DFT results

[r2SCAN+rVV10] silanol-terminated SiO2 (α-cristobalite, (101) face) with 4.9 single ≡Si–OH sites per nm², N atom (in C9H24HfN3; bonded to 2 C and Hf; one of 3 alike) of the adsorbed product of the step O-H* + Hf(NEtMe)4 → O-Hf(NEtMe)3* + HNEtMe, areal coverage of 0.61 per square nanometer (remark: the product may have lower forms): d_N-C = 1.45 Å, d_N-Hf = 2.04 Å, height relative to the topmost heavy atom of the surface before adsorption = 2.4 Å
[r2SCAN+rVV10] (2×2) phase of fcc-site O on Ir(111) at 1/4 ML coverage, N atom (bonded to 2 C and Zr; one of 2 alike) of intact adsorbed Zr(NMe2)4, areal coverage of 0.98 per square nanometer: d_N-C = 1.45 Å, d_N-Zr = 2.07 Å, height relative to the topmost heavy atom of the surface before adsorption = 2.5 Å
[r2SCAN+rVV10] NH2/NH-terminated β-Si3N4(0001) with 6.0 NH2 nm⁻² and 6.0 NH nm⁻², N atom (in C6H20N4Ta; bonded to 2 C and Ta; one of 3 alike) of the adsorbed product of the step N-Ta(NMe2)4* + NH3 → N-Ta(NH2)(NMe2)3* + HNMe2 (earlier: Ta(NMe2)5 binds at N-H and loses NMe2 as HNMe2), areal coverage of 0.67 per square nanometer (remark: the product may have lower forms): d_N-C = 1.45 Å, d_N-Ta = 2.02 Å, height relative to the topmost heavy atom of the surface before adsorption = 2.7 Å
[r2SCAN+rVV10] OH-terminated m-HfO2(001) (7.6 bridging OH nm⁻²), N atom (in C6H17HfN2O; bonded to 2 C and Hf; one of 2 alike) of the adsorbed product of the step O-Hf(NEtMe)3* + H2O → O-Hf(NEtMe)2(OH)* + HNEtMe (earlier: Hf(NEtMe)4 binds at O-H and loses NEtMe as HNEtMe), areal coverage of 0.95 per square nanometer (remark: the product may have lower forms): d_N-C = 1.45 Å, d_N-Hf = 2.07 Å, height relative to the topmost heavy atom of the surface before adsorption = 2.7 Å
[r2SCAN+rVV10] Si(100)-(2×1), with one H on each dimer atom, N atom (in C3H8N; bonded to 2 C, and to Si of the surface) of the adsorbed product of the step Si-H* + Hf(NEtMe)4 → Si-NEtMe* + HfH(NEtMe)3, coverage 0.85 per nm² (remark: the product may have lower forms): d_N-C = 1.46 Å, length of the N-Si bond to the substrate = 1.73 Å, height relative to the topmost heavy atom of the surface before adsorption = 1.7 Å
[r2SCAN+rVV10] hydroxylated alpha-phase Al2O3 (0001) with 15.3 × 10¹⁴ bridging OH groups per cm², N atom (bonded to 2 C and Zr; accepting an H bond from O; one of 4 alike) of intact adsorbed Zr(NEtMe)4, areal coverage of 0.73 per square nanometer: d_N-C = 1.46 Å, d_N-Zr = 2.13 Å, H···A contact length of the accepted hydrogen bond (D = O) = 1.86 Å, height relative to the topmost heavy atom of the surface before adsorption = 2.7 Å